First-principles data

HSE06 on r²SCAN geometries run on a-InGaZnO4 obtained at a quenching rate of 270 K ps⁻¹, O atom (bonded to 4 In at 2.13 to 2.35 Å), defect-free, quenched sample 6 (remark: such values missed their lab check; a learned potential made the glass) finished: NQCC C_Q for ¹⁷O = -2.29 MHz
HSE06 on r²SCAN geometries run on amorphous In-Ga-Zn oxide (In:Ga:Zn = 5:1:6), O atom (bonded to 3 In and 1 Zn; 3.55 Å from the defect) at an O vacancy (charge +2; the missing O was bonded to 2 In and 1 Zn; nearest metals Zn at 2.1 Å, In at 2.4 Å, In at 2.4 Å, Zn at 3.0 Å and In at 3.3 Å) (remark: such values missed their lab check; a learned potential made the glass; includes a lasting rearrangement of the glass) finished: NQCC C_Q for ¹⁷O = -2.08 MHz